Computed values

With DSH, we obtain for Ba2Ag2S2Se in C2/m a calculated smallest direct gap of 2.556 eV.
With PBE0, we obtain for ordered Sc0.75Al0.25N in Pm-3m a calculated smallest direct gap of 2.126 eV.
Calculations on Y3Pt2CuAl3 in P-62m with r²SCAN yield a density of states within about 0.2 eV of the Fermi level of 0.574 states/eV per atom.
Calculations on Na2CN2 in C2/m with RPA@r²SCAN yield a formation energy of -0.5 eV per atom.